{"compound": "TiN(100) (clean surface)", "system": "bis(ethylcyclopentadienyl)ruthenium adsorbed on a full inhibitor layer of 1,3-dimethylimidazol-2-ylidene (bound by IMe → C5H7N2* + ½ H2; 3.4 per nm²), less one molecule per cell,, 1.78 nm² cell", "method": "transition-state theory on r2SCAN+rVV10", "remark": "not checked against measurements; with estimated vibrations", "Arrhenius activation energy of molecular desorption (250 °C) [eV]": 0.86, "log10 of the prefactor of molecular desorption in s⁻¹ (250 °C)": 18.2, "log10 of the rate constant of molecular desorption in s⁻¹ (150 °C)": 7.9, "log10 of the rate constant of molecular desorption in s⁻¹ (250 °C)": 9.9, "log10 of the rate constant of molecular desorption in s⁻¹ (350 °C)": 11.2}
{"compound": "wurtzite AlN with 16.7% Mg and 16.7% Ti on the cation sublattice", "system": "(0001) film at -3% biaxial strain, one quasi-random Al32Mg8Ti8N48 cell", "method": "r2SCAN+rVV10", "remark": "not checked against measurements", "static permittivity perpendicular to c (at fixed strain)": 8.99, "static permittivity along c (at fixed strain)": 10.58}
{"compound": "amorphous In2O3", "system": "In atom (bonded to 5 O; 3.97 Å from the defect) at an O vacancy (charge 0; the missing O was bonded to 3 In; nearest metals In at 1.7 Å, In at 2.1 Å, In at 2.3 Å, In at 3.3 Å and In at 4.0 Å)", "method": "DFT (r2SCAN)", "remark": "such values missed their lab check, which had only other elements; a learned potential made the glass; the structure isn't a minimum in HSE06; it may ionize in a larger cell", "quadrupole coupling C_Q of ¹¹⁵In [MHz]": -100, "field-gradient asymmetry η": 0.52}
{"compound": "γ-NiZrH₃", "system": "r2SCAN structure, axes a < c < b", "method": "r2SCAN with spin–orbit coupling", "mean Fermi velocity [×10⁵ m/s]": 4.63}